Relaxed structures from a DFT study of the aqueous cleavage of the Si-Si bond of SiH2(NH2)-SiH3 (a cluster model of silicon-rich nitride) by F⁻; 3 further explicit waters

They can include metastable forms and fragments. Learned potentials proposed many of the starting structures.

The reactants' complex (1 F, 13 H, 1 N, 3 O and 2 Si atoms, charge -1, singlet), relaxed in B3LYP-D4 in a continuum of water:
20
pbc="F F F"
N -1.453 -1.512 0.057
Si -0.002 -2.395 -0.31
Si 1.821 -0.914 -0.289
F -0.842 2.409 0.725
O -1.063 0.296 2.282
O 1.595 3.152 0.292
O -1.484 1.178 -1.463
H -2.31 -2.055 0.17
H -1.642 -0.695 -0.537
H 0.172 -3.439 0.734
H -0.018 -3.103 -1.625
H 3.049 -1.623 -0.742
H 1.584 0.233 -1.208
H 2.067 -0.374 1.073
H -0.97 1.12 1.736
H -1.207 -0.407 1.606
H 0.656 2.852 0.459
H 1.929 2.547 -0.385
H -0.654 1.062 -1.947
H -1.226 1.667 -0.629

The products' complex (1 F, 13 H, 1 N, 3 O and 2 Si atoms, charge -1, singlet), relaxed in B3LYP-D4 in a continuum of water:
20
pbc="F F F"
N 1.548 0.468 -1.753
Si 1.168 -1.312 -0.561
Si -2.475 0.421 -0.188
F 0.92 -2.88 0.143
O -0.387 -1.263 2.819
O 0.932 2.166 1.006
O 0.847 -0.394 0.722
H 1.815 0.237 -2.714
H 2.299 1.041 -1.36
H 0.141 -1.559 -1.613
H 2.581 -1.629 -0.925
H -2.139 1.05 1.112
H -1.575 0.932 -1.248
H -3.876 0.775 -0.539
H -1.163 -0.69 2.895
H 0.09 -0.943 1.974
H 0.716 1.062 -1.805
H 0.033 2.417 1.259
H -2.366 -1.052 -0.086
H 0.89 1.155 0.863

An intermediate (1 F, 13 H, 1 N, 3 O and 2 Si atoms, charge -1, singlet), relaxed in B3LYP-D4 in a continuum of water:
20
pbc="F F F"
N 0.416 -2.332 -0.913
Si -0.186 -0.105 -1.284
Si -1.734 -0.576 0.41
F 0.873 1.808 2.504
O -0.388 3.205 0.737
O 2.203 -0.255 1.846
O -0.622 1.558 -1.546
H -0.324 -3.018 -1.089
H 1.173 -2.544 -1.568
H 1.251 0.046 -0.933
H -0.43 -0.67 -2.634
H -2.573 0.593 0.788
H -1.052 -1.067 1.638
H -2.651 -1.661 -0.041
H 0.102 2.646 1.409
H -0.466 2.64 -0.061
H 0.78 -2.518 0.026
H 1.669 0.565 2.095
H -0.156 2.004 -2.27
H 2.114 -0.319 0.884

An intermediate (1 F, 13 H, 1 N, 3 O and 2 Si atoms, charge -1, singlet), relaxed in B3LYP-D4 in a continuum of water:
20
pbc="F F F"
N -1.462 0.98 0.936
Si -0.017 1.343 -0.01
Si 0.567 0.024 -1.869
F 0.864 0.034 1.148
O 3.516 -0.069 0.869
O -2.634 -1.351 -0.044
O -0.24 -2.447 1.02
H -2.175 1.709 0.947
H -1.319 0.628 1.882
H 1.036 2.288 0.472
H -0.748 2.366 -0.913
H 1.277 0.879 -2.87
H 1.426 -1.177 -1.657
H -0.667 -0.46 -2.563
H 2.536 -0.017 0.972
H 3.791 0.847 0.718
H -2.605 -1.324 -1.012
H -2.261 -0.467 0.249
H -1.105 -2.204 0.625
H 0.218 -1.581 1.099

An intermediate (1 F, 13 H, 1 N, 3 O and 2 Si atoms, charge -1, singlet), relaxed in B3LYP-D4 in a continuum of water:
20
pbc="F F F"
N 2.365 -0.6 -0.928
Si 2.079 0.062 0.621
Si -1.672 0.936 1.837
F 3.456 0.477 1.403
O -1.623 -1.982 0.191
O -1.137 1.626 -1.801
O -0.313 -1.02 -2.049
H -1.276 1.721 -0.842
H 2.787 -1.528 -0.998
H 1.446 -0.958 1.472
H 1.327 1.319 0.478
H -2.821 1.479 2.687
H -1.531 2.183 0.953
H -0.542 1.299 2.8
H -2.548 -2.231 0.034
H -1.68 -1.128 0.724
H -0.855 0.687 -1.913
H 2.737 0.005 -1.662
H -0.805 -1.419 -1.291
H 0.607 -0.929 -1.713

An intermediate (1 F, 13 H, 1 N, 3 O and 2 Si atoms, charge -1, singlet), relaxed in B3LYP-D4 in a continuum of water:
20
pbc="F F F"
N -0.901 -2.072 -0.277
Si -0.491 -0.029 -0.316
Si -2.561 0.375 0.933
F 0.991 -0.531 -1.268
O 2.498 2.353 0.345
O 3.44 -0.267 -0.297
O -0.037 1.695 -0.354
H -0.156 -2.577 -0.763
H -1.78 -2.311 -0.744
H -1.228 -0.003 -1.65
H 0.319 -0.266 0.946
H -3.482 1.377 0.281
H -2.382 0.948 2.317
H -3.485 -0.793 1.186
H 2.96 1.504 0.186
H 1.561 2.149 0.088
H -0.949 -2.449 0.673
H 3.514 -0.815 0.499
H -0.353 2.138 -1.154
H 2.522 -0.427 -0.631

An intermediate (1 F, 13 H, 1 N, 3 O and 2 Si atoms, charge -1, singlet), relaxed in B3LYP-D4 in a continuum of water:
20
pbc="F F F"
N -0.203 -1.263 -0.616
Si -0.853 -1.813 1.275
Si -1.563 2.109 -0.727
F -1.477 -2.297 2.795
O 2.566 -0.155 0.473
O 1.743 1.819 -1.206
O 0.471 -1.08 1.963
H 0.741 -1.584 -0.85
H -0.833 -1.662 -1.318
H -2.056 -1.011 0.949
H -0.736 -3.209 0.781
H -2.661 1.186 -1.254
H -2.112 2.253 0.69
H -2.133 3.412 -1.284
H 3.234 0.236 1.056
H 2.297 0.578 -0.141
H -0.223 -0.24 -0.756
H 0.743 1.879 -1.086
H 1.193 -0.724 1.391
H 1.861 1.566 -2.135

An intermediate (1 F, 13 H, 1 N, 3 O and 2 Si atoms, charge -1, singlet), relaxed in B3LYP-D4 in a continuum of water:
20
pbc="F F F"
N 1.117 -1.23 -0.076
Si 1.367 0.379 -1.307
Si 1.544 1.835 0.537
F 1.55 1.741 -2.403
O -2.265 -2.61 -0.412
O -2.394 1.4 0.311
O -1.321 -0.793 1.19
H 1.9 -1.378 0.567
H 1.021 -2.094 -0.619
H 2.582 -0.297 -1.834
H 0.045 0.018 -1.88
H 2.772 2.672 0.425
H 0.39 2.781 0.569
H 1.59 1.154 1.861
H -1.926 -1.9 0.238
H -3.043 -2.213 -0.83
H 0.24 -1.124 0.498
H -1.701 2.074 0.354
H -1.506 -0.972 2.123
H -1.963 0.555 0.689
